Computed values

A surface O atom (bonded to Si, and to Si of the adsorbate; 0.4 Å below the adsorbate-free surface's top heavy atom) beside the adsorbed product of the step Si-O-H* + HfCl4 → Si-O-HfCl3* + HCl (earlier: SiCl4 binds at O-H and loses Cl as HCl, then H2O replaces the grafted group's Cl with OH, releasing HCl (three times)) on α-cristobalite SiO2(101) surface with 4.9 single silanol groups per nm² (at a coverage of 0.61/nm²) was studied in PBEsol ΔSCF on r²SCAN+rVV10 geometries (remark: its lab check passed, but had no case like this; the product may have lower forms), where its O 1s BE (vs. E_vac of the adsorbate-free surface, one-point calibration to experiment) equals 537.81 eV and its O 1s core-level shift with respect to the substrate line equals -0.13 eV. A surface O atom (bonded to H and Al, and to Si of the adsorbate; donating an H bond to O; 0.3 Å above the adsorbate-free surface's top heavy atom) beside intact adsorbed SiCl2 on hydroxylated α-Al2O3(0001), with 15.3 bridging OH per nm² (coverage 0.73 per nm²) was studied in HSE06 ΔSCF on r²SCAN+rVV10 geometries (remark: its lab check passed, but had no case like this), where its O 1s BE (vs. E_vac of the adsorbate-free surface, one-point calibration to experiment) equals 536.47 eV and its O 1s core-level shift with respect to the substrate line equals 2.32 eV. Within PBEsol ΔSCF on r²SCAN+rVV10 geometries, an O atom (in C5H13O2Si; bonded to C and Si, and to Hf of the surface; one of 2 alike) of the adsorbed product of the step O-H* + Si(nPr)(OMe)3 → O-Si(nPr)(OMe)2* + MeOH on OH-terminated m-HfO2(-111) (terminal OH: 2.3 nm⁻², bridging OH: 2.3 nm⁻²) (at a coverage of 0.76/nm²) (remark: its lab check passed, but had no case like this; the product may have lower forms) is found to have an O 1s BE (vs. E_vac of the adsorbate-free surface, one-point calibration to experiment) of 537.40 eV and an O 1s core-level shift with respect to the substrate line of 2.05 eV. Within PBEsol ΔSCF on r²SCAN+rVV10 geometries, a surface O atom (bonded to H and In; donating an H bond to O; 0.4 Å above the adsorbate-free surface's top heavy atom) beside intact adsorbed SiMe2(NMe2)2 on amorphous InGaZnO4 with a surface OH density of 6.9 nm⁻² (at a coverage of 0.86/nm²) (remark: its lab check passed, but had no case like this; one small patch, and a learned potential made the glass; the surface is metastable, as it has a lower form; a bond of the surface opens) is found to have an O 1s BE (vs. E_vac of the adsorbate-free surface, one-point calibration to experiment) of 534.88 eV and an O 1s core-level shift with respect to the substrate line of 0.23 eV.